LaCu2Ga3 (space group #191) by DFT (r2SCAN) => R(450 nm) 55 %, R(550 nm) 60 %, R(633 nm) 65 %, R(650 nm) 66 %
NiAuBi3 (space group #12) by DFT (r2SCAN) => R(450 nm) 60 %, R(550 nm) 62 %, R(633 nm) 62 %, R(650 nm) 63 %